DFT results

amorphous InGaZnO4 of low density (5.53 g/cm³), O atom (bonded to 1 In and 2 Ga at 1.83 to 2.22 Å), defect-free, quenched sample 3; r²SCAN with semicore states (remark: such values missed their lab check; a learned potential made the glass); ¹⁷O quadrupolar coupling constant C_Q 4.64 MHz
α-quartz SiO2 (P3221), B on Si's site next to a vacancy of O, charge 0, spin 1/2, about C1 symmetry; DD-PBE0 on HSE06 geometries; net unpaired spin on all boron atoms combined 0.02 electrons; net unpaired spin on all oxygen atoms combined 0.25 electrons; net unpaired spin on all silicon atoms combined 0.73 electrons